Calculated properties

When Na substituting for Ta in Ta3Sn [Pm-3n] (1 in 24) is calculated with r2SCAN+SOC, the mean density of states in a window of roughly ±0.4 eV centred on EF is 0.830 states/eV per atom. We ran r2SCAN-L on monoclinic Ti3Si5Ge [C2] and found that its mean density of states in a window of roughly ±0.4 eV centred on EF is 0.422 states/eV per atom. When a neutral S-on-Te antisite (site 4 of 4) in Hf4SSe3Te4 [Pm] (24-atom cell) is calculated with rVV10, the mean density of states in a window of roughly ±0.4 eV centred on EF is 0.190 states/eV per atom. When a Zn atom occupying a Ti lattice site in tetragonal dititanium carbide [I41/amd] (site fraction 1/16) is calculated with r2SCAN, the mean density of states in a window of roughly ±0.4 eV centred on EF is 0.554 states/eV per atom. We ran SG4 on the neutral Al vacancy (site 4 of 4) in monoclinic FeAl5 [P21/m] (supercell size: 36 atoms) and found that its mean density of states in a window of roughly ±0.4 eV centred on EF is 0.421 states/eV per atom. When Y substituting for Ca (15-fold site) in Ca3Cu8Ga3 [P-1] (1 in 6) is calculated with PBEsol, the mean density of states in a window of roughly ±0.4 eV centred on EF is 0.437 states/eV per atom. When a Zr atom occupying a vanadium lattice site in hexagonal VCoSi [P63mc] (site fraction 1/12) is calculated with PBEsol, the mean density of states in a window of roughly ±0.4 eV centred on EF is 0.634 states/eV per atom. We ran PBEsol on a Ni atom occupying a Co lattice site (next to 6 Ge and 3 Hf) in hexagonal HfCoGe [P-62c] (site fraction 1/12) and found that its mean density of states in a window of roughly ±0.4 eV centred on EF is 0.433 states/eV per atom. When Co substituting for Ni in ZrNiSi2 [Cmcm] (1 in 8) is calculated with SOGGA, the mean density of states in a window of roughly ±0.4 eV centred on EF is 0.260 states/eV per atom. We ran r2SCAN on a K atom occupying a Ba lattice site (next to 4 Al and 8 Ga) in orthorhombic ordered BaGa1.5Al0.5 [Fmmm] (site fraction 1/8) and found that its mean density of states in a window of roughly ±0.4 eV centred on EF is 0.541 states/eV per atom. We ran r2SCAN on orthorhombic YIrSn [Pnma] and found that its mean density of states in a window of roughly ±0.4 eV centred on EF is 0.511 states/eV per atom. We ran LDA on tetragonal SrRu2Ge2 [I4/mmm] and found that its mean density of states in a window of roughly ±0.4 eV centred on EF is 0.502 states/eV per atom. We ran r2SCAN on hexagonal YRh3B2 [P6/mmm] and found that its mean density of states in a window of roughly ±0.4 eV centred on EF is 0.358 states/eV per atom. We ran SOGGA on MgCuHfO4 [Imma] and found that its mean density of states in a window of roughly ±0.4 eV centred on EF is 0.477 states/eV per atom, its spin polarization near the Fermi level is -72.44 % and its maximum site-projected spin moment is 0.607 Bohr magnetons. We ran r2SCAN+SOC on La2Ir4Sn3Ge [P-4m2] and found that its mean density of states in a window of roughly ±0.4 eV centred on EF is 0.512 states/eV per atom. We ran PBEsol on a Mg atom occupying an Ag lattice site (next to 10 Ag and 2 Sn) in rhombohedral Ag5Sn [R32] (site fraction 1/20) and found that its mean density of states in a window of roughly ±0.4 eV centred on EF is 0.254 states/eV per atom.